Simulation summary

[mBJ] LaTaN2O (space group P3221): electron band mass = 0.50 m₀
[PBEsol+DMFT] TaFeCo4 (space group F-43m), in the HfFeCo4 lattice: maximum dynamically screened moment of a d shell in the paramagnetic state = 2.436 μ_B, highest instantaneous on-site magnetic moment of the d electrons = 2.693 μ_B
[MS0] CsRbPtC2 (space group P3m1): electron band mass = 0.32 m₀
[DFT (r2SCAN)] Ca2LaYGa4Si4 (space group C2/m): average volume per atom = 21.5 Å3/atom